Simulation summary

Q: What does r2SCAN+rVV10 give for Cs7SbTe2 [P21/m]?
A: The formation enthalpy is -0.97 eV atom⁻¹.

Q: What does DFT (r2SCAN) give for HgRh2S4 [Fd-3m]?
A: The formation enthalpy is -0.54 eV atom⁻¹.

Task: estimate the r2SCANh result for Zn16ReP7N24 [Cm].
Answer: formation enthalpy -0.49 eV atom⁻¹

Q: What does hybrid DFT (HSE06) give for LiNbO3-type MgSnO3?
A: The formation enthalpy is -2.13 eV atom⁻¹.

Task: estimate the r2SCAN+rVV10 result for SrSnN2 [R-3m].
Answer: formation enthalpy -0.51 eV atom⁻¹

Task: estimate the DFT (r2SCAN) result for Fe2Ni2N [P4/mmm].
Answer: formation enthalpy -0.06 eV atom⁻¹

Task: estimate the r2SCAN+D4 result for NbO(AsO4) [P4/n].
Answer: formation enthalpy -2.15 eV atom⁻¹

Task: estimate the DFT (r2SCAN) result for Bi2Si3O9 [P63/m].
Answer: formation enthalpy -2.45 eV atom⁻¹